formula, system, theory, remark, ground-state QTAIM charge of Sr [e], "Bader charge on core-ionised Sr, counting the hole's positive charge [e]", Bader electrons gained by the adsorbate upon core-hole creation (overestimates the charge transfer)
α-cristobalite SiO2(101) surface with 4.9 single silanol groups per nm², "Sr atom (in C10H15Sr; bonded to 5 C, and to 4 O of the surface) of reacted Sr(C5Me5)2 (split into C10H15Sr (on O) and C10H16 (with H from the slab, with no bond to the surface)), adsorbate coverage of 0.61 per nm²", r2SCAN on r2SCAN+rVV10 geometries, other products may be lower, 1.60, 2.11, 0.15